Experimentally, Cu (Fm-3m) has a shear modulus of 45 GPa (fcc), a Young's modulus of 117 GPa (bulk material), a C11 of 170 GPa (fcc, single crystal, 298 K) and a C12 of 121 GPa (fcc, single crystal, 298 K). Calculations on face-centered cubic copper with DFT-PBE yield a density of states within about 0.2 eV of the Fermi level of 0.305 states/eV per atom, a mean Fermi velocity of 10.89 10⁵ m/s, a shear modulus (Hill average) of 50.21 GPa, a Young's modulus (Hill average) of 134.3 GPa, an elastic constant C11 of 172.8 GPa and an elastic constant C12 of 120.6 GPa.

Calculations on a two-dimensional (2D) nanosheet of germanium selenide (GeSe) with DFT (LDA) (remark: without LO-TO splitting) yield a highest zone-center phonon of 236 cm⁻¹.